Computed values

According to HSE, rhombohedral LaAlCO (R-3m, no. 166) has a theoretical density of 5.264 g cm⁻³, a ⟨dNN⟩ of 2.088 Å, a cell parameter a of 3.658 Å, a c-axis length of 31.68 Å and a mean La-site bond distance (CN = 6) of 2.553 Å.